First-principles data

At the r2SCANh level, triclinic MoNb7Ti7RhLa8O48 (P1, no. 1) shows a calculated band gap with spin-orbit coupling of 1.93 eV, a density of 5.63 g/cm³ and an energy above competing phases of 19 meV/atom.
At the HSEsol level, triclinic InMg8Te6Se3 (P1, no. 1) shows a calculated band gap with spin-orbit coupling of 1.30 eV and an energy above competing phases of 67 meV/atom.
At the HSEsol level, trigonal Ba23HgSb8B8O24 (P3m1, no. 156) shows a calculated band gap with spin-orbit coupling of 0.57 eV, a density of 5.09 g/cm³ and an energy above competing phases of 46 meV/atom.
According to HSEsol, K24Bi7AuCl48 (P-1) has a calculated band gap with spin-orbit coupling of 2.04 eV, a density of 2.85 g/cm³ and an energy above competing phases of 15 meV/atom.
According to r2SCANh, orthorhombic Sn12Ti3TeO32 (Fmmm, no. 69) has a calculated band gap with spin-orbit coupling of 1.86 eV, a density of 6.48 g/cm³ and an energy above competing phases of 53 meV/atom.
At the DFT (r2SCAN) level, tetragonal Zn8Cu16Ge7TeS32 (P-4, no. 81) shows a calculated band gap with spin-orbit coupling of 0.91 eV.
At the hybrid DFT (HSE06) level, triclinic Bi7IrP8O32 (P1, no. 1) shows a calculated band gap with spin-orbit coupling of 3.37 eV.
At the HSEsol level, triclinic In15AuBa24P32 (P1, no. 1) shows a calculated band gap with spin-orbit coupling of 0.54 eV, a density of 4.90 g/cm³ and an energy above competing phases of 29 meV/atom.
At the hybrid DFT (HSE06) level, tetragonal Ag15Ge2P15N32 (I-4, no. 82) shows a calculated band gap with spin-orbit coupling of 3.02 eV, a density of 6.23 g/cm³ and an energy above competing phases of 175 meV/atom.
According to hybrid DFT (HSE06), rhombohedral Ga7SiCN7 (R3m, no. 160) has a calculated band gap with spin-orbit coupling of 2.22 eV.
According to hybrid DFT (HSE06), triclinic V5PtF24 (P-1, no. 2) has a calculated band gap with spin-orbit coupling of 2.98 eV.
At the hybrid DFT (HSE06) level, monoclinic Li60AgNb11O60 (Pm, no. 6) shows a calculated band gap with spin-orbit coupling of 2.55 eV.